First-principles data

Compound, Symmetry, Case, Method, Remark, Maximum local spin moment [μB], measured
KCo₄F₁₃, I4̄, -, PBE+U, -, 3.190, -
Sr₂GaMnO₅F, Pmmm, -, PW91+U, not the ground state, 3.005, -
RbCrSe₂O₈, P3̄m1, -, r²SCAN, -, 2.840, -
layered perovskite dipotassium nickel tetrafluoride, -, under +1.5% shear between [100] and [001], PBE+U, -, 1.792, "unstrained K2NiF4 (K2NiF4 type, I4/mmm): ordered moment = 2 μB (for Ni)"
Li₂WFe₃O₈, Cc, -, r²SCAN, -, 4.030, -
Sr₂MnVO₅, Ima2, -, PBE+U, -, 4.330, -
chromium(III) oxide chloride, -, freestanding sheet, PBEsol, -, 2.692, -
Pt₄V₂Nb₂O₁₃, Imm2, -, r²SCAN, -, 0.990, -